{"compound": "SiH4* + Cl* → SiH3* + HCl* on Si-terminated TaSi2(10-12)", "method": "harmonic transition-state theory on optB88-vdW//rev-vdW-DF2", "remark": "the same calculation in rev-vdW-DF2 missed its lab check on barriers; only an estimate, as no saddle converged", "log10 k_fwd (s⁻¹ per site, unit coverages) at 200 °C": -2.8, "log10 k_fwd (s⁻¹ per site, unit coverages) at 300 °C": 0.2, "log10 k_fwd (s⁻¹ per site, unit coverages) at 400 °C": 2.3, "lg(k_rev/s⁻¹) at 300 °C, site-normalised, unit coverages": 6.2}
{"compound": "SiH4* → SiH3* + H* on Si-terminated C54-TiSi2(111) with 7.3 Cl/nm² preadsorbed", "system": "surface cell area 1.36 nm²", "method": "harmonic transition-state theory on RPBE//rev-vdW-DF2", "remark": "the surface itself rearranges; the layer rearranges into a lower form than its reference; the layer has a lower arrangement that the search missed; counts from the reactant's rearranged layer; the top may be too high, as its layer is in a higher form than the reactant's; may include a further rebuilding of the surface; the reactant is unbound in this method, so this means little", "log10 of the forward rate coefficient in s⁻¹ at 200 °C": 0.6, "log10 of the forward rate coefficient in s⁻¹ at 300 °C": 2.4, "log10 of the forward rate coefficient in s⁻¹ at 400 °C": 3.6}